First-principles data

r2SCAN meta-GGA predicts that PRh₂Sn in P2₁/c has an interband contribution to ε_2 at 3 eV of 15 and an interband contribution to ε_2 at 5 eV of 12.

r2SCAN meta-GGA gives Al₄Ge₂La₂Pd in I4/mmm an interband contribution to ε_2 at 3 eV of 19 and an interband contribution to ε_2 at 5 eV of 9.1.

r2SCAN+U predicts that BaPuF6 in R-3m has a calculated lowest direct bandgap of 2.27 eV and a calculated SOC-corrected band gap of 2.31 eV.

r2SCAN meta-GGA gives IInO₆Pb in P312 a magnitude of C_Q(O) of 8.74 MHz and a frequency of the uppermost O NQR line of 2.51 MHz.

r2SCAN+rVV10 gives BGSe (BaGa₄Se₇) in Pc an EFG tensor eigenvalue V_zz for Ba of -3.73 ×10²¹ V/m², an EFG asymmetry parameter η at the Ba site of 0.90, a magnitude of C_Q(Ba) of 21.3 MHz and a frequency of the uppermost Ba NQR line of 12.0 MHz.

r2SCAN meta-GGA gives Ir2ZrIn in I4/mmm a ⟨ε_2^inter⟩ (800–2500 nm) of 8.7.

r2SCAN meta-GGA gives MoPd6Pt2 in C2/m an elastic modulus c11 of 282 GPa, an elastic modulus c12 of 180 GPa, an elastic modulus c13 of 178 GPa, an elastic modulus c22 of 298 GPa, an elastic modulus c23 of 191 GPa and an elastic modulus c33 of 288 GPa.

r2SCAN meta-GGA gives BaF₄OTi in Pbcm an electron density-of-states effective mass of 13 m₀, a CB effective density of states at 300 K of 1.2e+21 cm^-3, a gap to the next-higher conduction band of 0.00 eV, a hole effective mass m_p* of 2.7 m₀, a valence band DOS mass of 6.8 m₀ and a N_v at 300 K of 4.5e+20 cm^-3.

r2SCAN+rVV10 gives C₁₃H₉ClN₂O₂S in P1̄ a C 2p PDOS per atom integrated over occupied states of 2.8, a mean energy of the filled carbon 2p states measured from the valence band edge of -4.93 eV, a H 1s PDOS per atom integrated over occupied states of 0.7, a mean energy of the filled hydrogen 1s states measured from the valence band edge of -6.01 eV, an O 2p PDOS per atom integrated over occupied states of 4.8 and a mean energy of the filled oxygen 2p states measured from the valence band edge of -3.85 eV.

r2SCAN meta-GGA predicts that CuGaMn₄Se₈ in F4̄3m has a formation energy per atom of -0.7 eV per atom.

r2SCAN meta-GGA predicts that Ir₅Ti₂V in Pbam has a V–Ir nearest-neighbor distance of 2.55 angstrom and a Ti–Ir nearest-neighbor distance of 2.64 angstrom.

r2SCAN+U predicts that F₆MnSr in R3̄m has an average Bader volume of Sr of 16.3 Å3, an average Bader volume of Mn of 6.1 Å3 and an average Bader volume of F of 12.8 Å3.

r2SCAN meta-GGA predicts that BaGaB₄O₈(OH)·H₂O in P1̄ has a bulk modulus B of 61 GPa.

r2SCAN shifted to the HSE06 gap gives CuGa₅S₈ in P4̄2m a calculated E_onset − E_g of 0.27 eV, an E_onset (direct absorption, α = 10/μm) of 3.52 eV, a direct-transition absorption coefficient α(589 nm) of 0.00 per μm and an ideal solar cell efficiency for a 0.5 μm thick absorber with direct absorption only of 11.3 %.

r2SCAN meta-GGA predicts that GaRh₂Zn₂ in P4/mbm has a ratio of absorption cross-section to particle volume for a small sphere suspended in water at wavelengths of 400 to 700 nm of 19 μm²/μm³ and a ratio of absorption cross-section to particle volume for a small sphere suspended in water at wavelengths of 700 to 1350 nm of 3.1 μm²/μm³.

r2SCAN meta-GGA predicts that La₃N₆TaY₂ in C2/m has an average Bader volume of La of 19.4 Å3, an average Bader volume of Y of 13.2 Å3, an average Bader volume of Ta of 11.0 Å3 and an average Bader volume of N of 14.6 Å3.

r2SCAN meta-GGA predicts that La₃N₃O₂Si in Fmm2 has an EFG tensor eigenvalue V_zz for Si of 3.68 ×10²¹ V/m² and an EFG asymmetry parameter η at the Si site of 0.53.

r2SCAN meta-GGA gives Sc3Fe2Ge3 in Cmcm (remark: With all its spins parallel, the crystal lies 26 meV per spin above this order in r2SCAN, which is far less than in the model. So its spins don't follow the model, and none of these values can be relied on) a mean Fe spin moment together with the spin it induces in its surroundings of 1.69 μB.

r2SCAN+rVV10 predicts that NiPu₂RbSe₄ in Cmcm has a Ni–Se nearest-neighbor distance of 2.40 angstrom, a Pu–Se nearest-neighbor distance of 2.84 angstrom and a Rb–Se nearest-neighbor distance of 3.36 angstrom.

r2SCAN meta-GGA predicts that BiHf₂Ta in P4/mmm has a L* of 76, a redness (a*) of 3, a b* coordinate in CIELAB colour space of 1 and a colour coordinate C* (CIELAB) of 4.

r2SCAN meta-GGA gives GaP₂Pd₇ in I4/mmm a ρλ product along the least favorable axis of 21.0 ×10⁻¹⁶ Ω m².

r2SCAN meta-GGA predicts that Ge₂NpPd₂ in I4/mmm has a first-neighbor distance r(Ge–Ge) of 2.45 angstrom, a Pd–Ge nearest-neighbor distance of 2.52 angstrom and a Np–Ge nearest-neighbor distance of 3.27 angstrom.

r2SCAN+U gives ZnCrP2O7 in P21/c a largest spin magnetic moment in an atom-centered sphere of 3.12 μB and an energy of the most stable non-altermagnetic spin configuration with respect to the most stable altermagnetic one of -1.1 meV per magnetic atom.

r2SCAN meta-GGA gives LaO₆SbTi in P312 an in-plane electron effective mass m*_ab of 0.90 m₀ and an effective mass of electrons along the crystallographic c axis of 3.4 m₀.